Simulation summary

W₂Mo₇Pt₃ (space group Pm), Ta dopant on a W site (site 2 of 2), substituted fraction x = 1/4 / AM05 (remark: doubtful: it includes the strain energy of another functional's geometry) / substitution energy -0.42 eV
CsMg₂Cd₂As₃ (space group Pmmm), neutral As self-interstitial, supercell of 32 atoms / LDA (remark: doubtful) / net spin moment of the cell 0.248 μB / largest spin moment on one atom 0.029 μB
AuAgCuIn₃ (space group C2/m) / GAM / density of states within about 0.4 eV of the Fermi level 0.338 states/eV per atom
ZrSn₃S₈ (space group P3̄m1) / HSE06+D3(BJ) / theoretical widest gap near the Fermi level 1.887 eV / theoretical gap between filled and empty levels 1.887 eV
ordered Ga₀.₆₂₅Al₀.₃₇₅P₀.₂₅As₀.₇₅ (space group Pm), neutral Ga-on-P antisite defect (next to 2 Al and 2 Ga), 32-site supercell, all Δμ = 0 relative to the elemental phases / HSE (remark: doubtful: it includes the strain energy of another functional's geometry) / formation energy 3.17 eV
Ba₂RhPdGa(101) (space group P4/nmm), 8.5 Å slab / vdW-DF2 / work function 2.24 eV
Fr2AsCl5 (space group I4mm) / HSE / theoretical widest gap near the Fermi level 4.232 eV / theoretical gap between filled and empty levels 4.232 eV
β-RhBi₂(110), 9.7 Å slab / MVS / work function 4.19 eV
Hf2PdCu (space group P4/mmm) / r²SCAN / lattice constant a 3.270 Å / lattice constant c 6.494 Å / density 12.60 g/cm³ / mean distance to the nearest neighbour 2.811 Å / shortest distance between two atoms 2.796 Å
Li₄BaBi₂(112̄0) (space group R3̄m), 12.1 Å slab / r²SCAN / surface energy 0.60 J/m2
Y₆In₂NO (space group Fm3̄m) / HSE / density of states within about 0.4 eV of the Fermi level 0.404 states/eV per atom / shear modulus (Hill average) 64.11 GPa / Young's modulus (Hill average) 155.1 GPa / elastic constant C11 172.1 GPa / elastic constant C12 47.28 GPa / elastic constant C44 65.25 GPa
ZnBiInS₄ (space group Imma), neutral In vacancy, 28-site supercell, all Δμ = 0 relative to the elemental phases / r2SCAN+D4 (remark: doubtful: it includes the strain energy of another functional's geometry) / formation energy 4.67 eV